Simulation summary

| Crystal | Symmetry | Theory | Remark | Maximum zone-center phonon frequency (no LO-TO splitting) [cm⁻¹] |
|---|---|---|---|---|
| NiAgCu5 | R3m, No. 160 | MACE-MPA-0 (machine-learned potential) | without LO-TO splitting | 240 |
| MoMn2Ga | Fm-3m, No. 225 | DFT-PBEsol | without LO-TO splitting | 262 |
| Mg3Au2Ag2 | R-3m, No. 166 | DFT-PBEsol | without LO-TO splitting | 260 |
| HfAgZn | P4/nmm, No. 129 | DFT-PBEsol | without LO-TO splitting | 174 |
| AgCuIn2Te4 | I-42m, No. 121 | DFT-PBEsol | without LO-TO splitting | 176 |
| Fe2Co3Ni4 | C2/m, No. 12 | DFT-PBEsol | without LO-TO splitting | 290 |
| Sr2MgPt2Sn3 | Cm, No. 8 | PET-OMat-S (machine-learned potential) | without LO-TO splitting | 250 |
| CoPt2Ni | I4/mmm | PET-OMat-S (machine-learned potential) | without LO-TO splitting | 224 |